Crystal, Space group, System, Method, Remark, Result
CdZnSSe, P3m1, -, r²SCAN+D3(BJ), -, hole mass (harmonic mean over directions) 0.362 m_e
GaBiO3, R3c, biaxially strained by -2.25% in the (0001) plane, DFT-PBEsol, -, "hole mass (harmonic mean over directions) 1.574 m_e; energy relative to the unstrained cell 14.27 meV/atom; mean in-plane stress, positive in tension -8.336 GPa"
MoWS3Se, P3m1, "+3% strain along [1-100], no Poisson relaxation", PBE+D3(BJ), -, "hole mass (harmonic mean over directions) 0.734 m_e; energy relative to the unstrained cell 10.61 meV/atom; uniaxial stress, positive in tension 6.271 GPa"
PbGeO2, Cm, -, vdW-DF-cx, doubtful, hole mass (harmonic mean over directions) 1.988 m_e